HfN in #225, Os interstitial migration
functional: r2SCAN
remark: not checked against measurements
3D migration barrier: 0.69 eV
highest saddle-point energy along the Os diffusion path relative to bulk Os: 11.01 eV
true interstitial energy above the ground-state configuration on a host lattice site: 0.38 eV
migration barrier for purely interstitial diffusion, without occupying a host lattice site: 0.31 eV

bcc Ta, diffusion of Ta-site Zr via Ta vacancies, path: the lowest for long-range travel
functional: PBEsol
migration energy barrier: 0.81 eV

ZrN in #225, Cd diffusing by the vacancy mechanism, on the N sublattice, in a pair with one N vacancy
functional: PBEsol on r²SCAN geometries
remark: not checked against measurements; activation energies built on it missed their lab check
3D migration barrier: 3.47 eV
maximum saddle-point energy of the dopant-moving jumps, with the lowest dopant–vacancy pair as zero: 2.43 eV

diffusion of the pair of substitutional Mo and a vacancy on Si sites along the Σ11 (113)[1-10] symmetric tilt grain boundary in fluorite NiSi2
functional: r2SCAN
remark: not checked against measurements
ΔE$_{m}$ ([1$\bar{1}$0]): 2.21 eV
ΔE$_{m}$ ([33$\bar{2}$]): 2.79 eV

diffusion of the Al self-interstitial along the coincidence interface of RuAl(110) with Si-terminated 3C-SiC(111), surface cell ratio 13:20, misorientation 16.1°, ε1 = 0.8% and ε2 = -1.3% in SiC
functional: RPBE
remark: the same calculation in r2SCAN missed its lab check; an idealized interface; the defect's lowest form includes an antisite, and might come apart; a path might leave an antisite behind
ΔE$_{m}$ ([001]): 2.38 eV
ΔE$_{m}$ ([1$\bar{1}$0]): 2.38 eV
minimum migration barrier over directions, relative to the bulk value: 2.00 eV
migration barrier in the easiest direction minus the bulk's, plus the segregation energy: -1.22 eV

diffusion of the pair of substitutional Nb and a vacancy on Al sites in bulk CsCl-type IrAl
functional: RPBE
remark: not checked against measurements
activation energy for migration: 3.49 eV

diffusion of the interstitial B in bulk C11b WSi2
functional: RPBE
remark: not checked against measurements
activation energy for migration: 1.38 eV

diffusion of the N self-interstitial along the Σ5 (310)[001] symmetric tilt grain boundary in rock-salt TiN
functional: PBEsol
remark: not checked against measurements
ΔE$_{m}$ ([001]): 1.85 eV
ΔE$_{m}$ ([1$\bar{3}$0]): 2.43 eV
minimum migration barrier over directions, relative to the bulk value: 1.08 eV
migration barrier in the easiest direction minus the bulk's, plus the segregation energy: -2.65 eV

diffusion of the Al self-interstitial along the (10-14) twin boundary in corundum Al2O3, charge state of the defect: +3
functional: DD-PBE0
remark: the same calculation in r2SCAN missed its lab check; no finite-size charge correction; the two grains differ in potential
ΔE$_{m}$ ([$\bar{1}$2$\bar{1}$0]): 2.46 eV
ΔE$_{m}$ ([$\bar{2}$021]): 2.06 eV
minimum migration barrier over directions, relative to the bulk value: 0.62 eV

TiSi$_{2}$ in #63, In diffusing by the vacancy mechanism, Si-site substitution plus Si vacancy, a < c < b cell convention
functional: optB86b-vdW on r²SCAN geometries
remark: not checked against measurements; activation energies built on it missed their lab check
migration barrier E$_{m}$ (∥ [100]): 0.71 eV
upper bound on E$_{m}$ for in-plane migration in (010): 0.73 eV
upper bound on the barrier to 3D long-range migration, E$_{m}$: 2.21 eV
maximum saddle-point energy of the dopant-moving jumps, with the lowest dopant–vacancy pair as zero: 0.26 eV

W in #223, Pd interstitial migration
functional: PBEsol on r²SCAN geometries
remark: not checked against measurements; activation energies built on it missed their lab check
3D migration barrier: 0.41 eV

RuSi in #221, La diffusing by the vacancy mechanism, on the Si sublattice, in a pair with one Si vacancy
functional: optB86b-vdW on r²SCAN geometries
remark: not checked against measurements; activation energies built on it missed their lab check
3D migration barrier: 1.41 eV
maximum saddle-point energy of the dopant-moving jumps, with the lowest dopant–vacancy pair as zero: 0.87 eV